Compound & Case & Functional & Remark & Reaction energy (from the separated reactants to the separated products) [eV] & Reaction energy (from the separated reactants to the adsorbed products, before desorption) [eV] & Desorption energy of the gaseous product [eV] \\
\hline
NH$_{2}$/NH-terminated β-Si$_{3}$N$_{4}$(0001) (6.0 NH$_{2}$ nm⁻², 6.0 NH nm⁻²) & reaction N-H* + Si(nPr)Cl3 → N-Si(nPr)Cl2* + HCl (first ligand exchange), slab model with a 1.50 nm² lateral cell & r²SCAN+rVV10 & not checked against measurements; other bonds change too & -0.16 & -1.21 & 1.05 \\